Computed values

Compound & System & Theory & Remark & Result \\
\hline
Co(iPr-dad)2 adsorbed on Co/Si-terminated CoSi2(110) & iPr-dad: 1,4-diisopropyl-1,4-diazabutadiene & optB88-vdW//rev-vdW-DF2 & the same calculation in rev-vdW-DF2 missed its lab check & adsorption energy (negative if bound) -1.87 eV; formation energy (against Co(s), CH4(g), NH3(g) and H2(g)) 13.76 eV \\
SiH2Cl2 adsorbed on fluorinated MgO(111), with 13.1 bridging F per nm² & coverage 1.09 per nm², intact & r2SCAN+rVV10 & not checked against measurements & adsorption energy (negative if bound) -0.28 eV \\
Al(C2H5)2F on Al/Ru-terminated RuAl(110) & - & optB88-vdW//rev-vdW-DF2 & the same calculation in rev-vdW-DF2 missed its lab check & adsorption energy (negative if bound) -2.01 eV; formation energy (against Al(s), CH4(g), HF(g) and H2(g)) -0.75 eV \\
SiMe3(NMe2) adsorbed on TiN(111), with a full layer of F in the places of the next N & coverage 1.08 per nm², intact & rev-vdW-DF2 & not checked against measurements; an idealized termination & adsorption energy (negative if bound) -0.43 eV \\
AlH(CH3)2 adsorbed on Al-terminated Al3Ti(110) precovered with 10.0 Cl per nm² & 1.4 nm² cell & rev-vdW-DF2 & this method missed its lab check on clean surfaces; the surface itself rearranges; an adsorbed state may be short-lived; the layer has a lower arrangement that the search missed; may include a further rebuilding of the surface & adsorption energy (negative if bound) -1.37 eV \\
MoCl4 on Mo(321) with 10.8 preadsorbed O atoms per nm² & 1.11 nm² cell & rev-vdW-DF2 & this method missed its lab check on clean surfaces; the layer rearranges into a higher form than its reference, and a lower one may exist; it may split as it lands & adsorption energy (negative if bound) -3.56 eV \\
ZrCp(NMe2)3 adsorbed on bare bixbyite In2O3(111) & coverage 0.56 per nm², intact & r2SCAN+rVV10 & not checked against measurements & adsorption energy (negative if bound) -2.91 eV \\
Zr(NMe2)4 adsorbed on a free monolayer of h-BN & coverage 0.74 per nm², intact & RPBE-D3//r2SCAN+rVV10 & not checked against measurements & adsorption energy (negative if bound) -0.65 eV \\
SiH3Cl adsorbed on the CH3-precovered, Si-terminated C54-TiSi2(111) surface (10.3 CH3/nm²) & 1.36 nm² cell & optB88-vdW//rev-vdW-DF2 & the same calculation in rev-vdW-DF2 missed its lab check on clean surfaces; the surface itself rearranges; the layer rearranges into a lower form than its reference; the layer has a lower arrangement that the search missed; may include a further rebuilding of the surface & adsorption energy (negative if bound) -0.39 eV \\
SiMe2(NMe2)2 adsorbed on α-cristobalite SiO2(101) with 4.9 F per nm² & coverage 0.61 per nm², intact & HSE06-D3//r2SCAN+rVV10 & not checked against measurements & adsorption energy (negative if bound) -0.50 eV \\
SiH3CH3 adsorbed on Si-terminated TaSi2(10-12) precovered with 7.9 CH3 per nm² & 1.53 nm² cell & r2SCAN+rVV10//rev-vdW-DF2 & the same calculation in rev-vdW-DF2 missed its lab check on clean surfaces; the surface itself rearranges; the layer rearranges into a lower form than its reference; an adsorbed state may be short-lived & adsorption energy (negative if bound) -0.14 eV \\
H2 adsorbed on Ir(111) precovered with hexafluoroacetylacetonate at 2.5 per nm² & 1.61 nm² cell, hfac: hexafluoroacetylacetonate & optB88-vdW//rev-vdW-DF2 & the same calculation in rev-vdW-DF2 missed its lab check on clean surfaces; an adsorbed state may be short-lived; only a state on top of the layer, and a chemisorbed one may have been missed; it may split as it lands & adsorption energy (negative if bound) -0.07 eV \\